First-principles data

| Formula | Symmetry | System | Method | Remark | Result |
|---|---|---|---|---|---|
| S | P21/c | +2% biaxial strain in the (010) plane, other dimensions held | r2SCAN+D3(BJ) | doubtful | mean electron effective mass 1.62 electron masses |
| TaRhCoZn | F-43m | +3.6% biaxial strain in the (110) plane | DFT-PBEsol | - | density of states within about 0.2 eV of the Fermi level 0.797 states/eV per atom; mean Fermi velocity 2.711 10⁵ m/s; largest spin moment on one atom 0.000 μB; energy relative to the unstrained cell 28.08 meV/atom; mean in-plane stress, positive in tension 8.093 GPa |
| Li8Ge | I4/mmm | - | vdW-DF-C09 | - | volume 18 Å³ per atom |
| cesium rubidium nickel chloride CsRbNiCl5 | Imm2 | - | WC | - | largest spin moment on one atom 0.681 μB |
| BaRhO6Br | P312 | on the lattice of BaRhO6I | MACE-MPA-0 (machine-learned potential) | - | elastic constant C44 21.53 GPa; Poisson's ratio (Hill average) 0.409; longitudinal speed of sound in a polycrystal 3.971 km/s; transverse speed of sound in a polycrystal 1.561 km/s; elastic Debye temperature 209.2 K |
| Hf2CN4 | P-3m1 | +2% biaxial strain in the (0001) plane | DFT-PBEsol | - | energy relative to the unstrained cell 9.061 meV/atom; mean in-plane stress, positive in tension 5.994 GPa |
| ScTi2N3 | P-3m1 | - | RPA@r2SCAN | - | formation energy -1.9 eV per atom |
| chromium molybdenum phosphide CrMoP2 | P-6m2 | P-6m2 order with 19% unlike pairs | HSEsol | - | calculated band gap 0.0 eV |
| LaYO2Te | I4mm | -0.8% biaxial strain in the (001) plane | r2SCAN+rVV10 | - | mean electron effective mass 4.40 electron masses |
| Y-Pd-In compound Y3Pd2In3 | P-62m | -2.4% biaxial strain in the (0001) plane, other dimensions held | optB86b-vdW | - | calculated band gap 0.0 eV |
| HfTaNb4B8 | C2/m | +1.5% biaxial strain in the (001) plane | PET-MAD-S 1.6 (machine-learned potential) | - | volume 11 Å³ per atom |
| C12H8Br2AgN4 | P-1 | - | HSE06+D3(BJ) | doubtful: it includes the strain energy of another functional's geometry | formation energy 0.1 eV per atom |
| barium copper oxide BaCu2O3 | Cmmm | - | DFT-r2SCAN | - | formation energy -1.5 eV per atom |
| hafnium tantalum fluoride HfTaF6 | Fm-3m | on the lattice of HfVF6 | DFT-PBEsol | doubtful: a missing or small moment may come from starting with too little spin, or none | density of states within about 0.2 eV of the Fermi level 0.898 states/eV per atom; elastic constant C11 361.3 GPa; elastic constant C12 29.90 GPa; elastic constant C44 -25.06 GPa |
| HgBe2S2Te | P3m1 | - | r2SCAN-L | doubtful: it includes the strain energy of another functional's geometry | formation energy -0.5 eV per atom |
| Bi2Sb2Te3S3 | Pm | - | PET-MAD-S 1.6+D3(BJ) (machine-learned potential) | - | volume 30 Å³ per atom |
| Ti3Te4 | C2/m | at 1.5 GPa | DFT-r2SCAN | - | longest distance from Ti to its first shell of neighbours 3.433 Å; change in volume -2.317 % |
| CaH2F4 | Fddd | - | EV93 | - | mean electron effective mass 0.60 electron masses |
| Rb2Cu2STe | Amm2 | +3% uniaxial strain along [010], other dimensions held | EV93 | - | calculated band gap 1.7 eV |
| SrCaZnP2 | Cmc21 | - | DFT-HSE06 | - | lattice constant a 4.156 Å; lattice constant b 16.21 Å; lattice constant c 6.971 Å; density 3.608 g/cm³; mean distance to the nearest neighbour 2.673 Å; shortest distance from P to its first shell of neighbours 2.454 Å |
| lithium scandium hafnium oxide LiScHf2O6 | R3 | - | DFT (LDA) | doubtful: it includes the strain energy of another functional's geometry | formation energy -3.6 eV per atom |
| hafnium cobalt boride Hf2Co6B | Fm-3m | +0.75% biaxial strain in the (001) plane | DFT-PBEsol | - | density of states within about 0.2 eV of the Fermi level 0.792 states/eV per atom; spin polarisation near the Fermi level -1.56 %; largest spin moment on one atom 0.414 μB; magnetocrystalline anisotropy (positive for an easy axis) 0.002 meV/atom; magnetocrystalline anisotropy per volume (positive for an easy axis) 0.027 MJ/m³; orbital moment of the most magnetic element 0.016 μB |
| Ta2Mo2CN3 | P3m1 | -0.5% uniaxial strain along [0001] | SCAN | - | density of states within about 0.2 eV of the Fermi level 0.304 states/eV per atom |
| yttrium tungsten oxide YWO4 | I41/a | at 12 GPa | DFT-r2SCAN | - | density of states within about 0.4 eV of the Fermi level 0.575 states/eV per atom |